| Compound | Symmetry | System | Theory | Remark | Result |
|---|---|---|---|---|---|
| Al(CH3CH(CH2)CH3)2Cp adsorbed on Al-terminated γ-TiAl(110) | - | - | rev-vdW-DF2 | this method missed its lab check on binding energies; some starts fell apart, so it may be short-lived | harmonic Gibbs free energy of adsorption at 10 Pa and 200 °C 0.66 eV; harmonic Gibbs free energy of adsorption at 10 Pa and 300 °C 0.98 eV; harmonic Gibbs free energy of adsorption at 10 Pa and 400 °C 1.29 eV |
| c-silicon | - | N at an interstitial site (N_i), charge +1, C2v symmetry, local vibrational mode: the 2nd highest of 2 | DFT (r2SCAN) | - | mode frequency (harmonic) 811 cm⁻¹; ω_harm (64-site cell, 1 k-point) 820 cm⁻¹; ν̃_harm (¹⁴N → ¹⁵N at the defect's N) 789 cm⁻¹ |
| alpha-quartz SiO2 | P3221 | F on O's site next to F on O's site, charge 0, atom: F with 1 Si at 1.58 Å, part of the defect | r²SCAN ΔSCF | such values missed their lab check, which had only other elements | F 1s core-level binding energy shift relative to substitutional F on the O site in charge state +1 -3.82 eV; F 1s initial-state CLS vs. F_O (q = +1) -4.04 eV; final-state contribution to the F 1s core-level shift relative to F on the O site in charge state +1 0.22 eV |
| the gas-phase reaction MoOCl4 + SiH(OSiH3)3 → MoO(Si(OSiH3)3)Cl3 + HCl | - | second reactant: a molecular model of a hydride; surface modeled: silica | ωB97M-V//ωB97X-D3(BJ) (ωB97X-V for some structures) | - | ratio of the Eckart tunneling-corrected to the uncorrected rate constant for the highest TS at 100 °C 1.7; ratio of the Eckart tunneling-corrected to the uncorrected rate constant for the highest TS at 200 °C 1.4; ratio of the Eckart tunneling-corrected to the uncorrected rate constant for the highest TS at 300 °C 1.2; ratio of the Eckart tunneling-corrected to the uncorrected rate constant for the highest TS at 400 °C 1.2 |